Computed values

When WS3 (P-421m) (at 1.5 GPa) is calculated with rev-vdW-DF2, the volume is 27 Å³/atom.
We ran r2SCAN on C5Ge3Si8 (Cm) and found that its shortest distance from Ge to its first shell of neighbours is 2.245 Å and its longest distance from Ge to its first shell of neighbours is 2.332 Å.
When tsumoite (BiTe) (+2.4% biaxial strain in the (0001) plane, other dimensions held) is calculated with GFN1-xTB (tight binding), the energy relative to the unstrained cell is 14.83 meV/atom and the mean in-plane stress, positive in tension is 2.892 GPa.
When LaYLuScO6 (R3) is calculated with PW91, the volume is 16 Å³/atom.
We ran GFN1-xTB (tight binding) on CNTi2 (R-3m) and found that its energy relative to the P-3m1 order is -16.53 meV/atom.
We ran r2SCAN on AsGa3Sb2 (I-4m2) (on the lattice of Al3AsSb2) and found that its mean distance to the nearest neighbour is 2.587 Å and its mean distance from the Ga site to its 4 nearest neighbours is 2.606 Å.
In experiments on F2HLi (R-3m), the refractive index is 1.319 (at 589 nm, middle principal value). When F2HLi (R-3m) is calculated with r2SCAN, the lowest optical phonon at the zone centre (negative if imaginary) is 164.0 cm⁻¹, the mean electronic relative permittivity is 1.879, the long-wavelength refractive index (mean over directions) is 1.371 and the birefringence (extraordinary less ordinary index) is 0.097.
When AlCs2GaS4 (C2) (+2.4% biaxial strain in the (001) plane, other dimensions held) is calculated with HSE06@PBE, the calculated band gap is 4.2 eV.